Computed values

- Rb2Cr2US6 [C2/m]: r²SCAN+rVV10 effective density of valence states at 300 K 5.5e+20 per cm³, distance to the next valence band of its spin 0.00 eV, distance to the valence top of the other spin 1.36 eV
- Sc2CrSbO8 [Cmmm]: r²SCAN+U effective density of valence states at 300 K 3.5e+19 per cm³, distance to the next valence band of its spin 0.50 eV, distance to the valence top of the other spin 0.11 eV
- C12H24Cl4CuN6O8S2 [P-1]: r²SCAN+rVV10 effective density of valence states at 300 K 6.9e+20 per cm³, distance to the next valence band of its spin 0.09 eV, distance to the valence top of the other spin 0.00 eV
- Ba3Cr2O8 [C2]: r²SCAN+U effective density of valence states at 300 K 3.2e+20 per cm³, distance to the next valence band of its spin 0.08 eV, distance to the valence top of the other spin 2.40 eV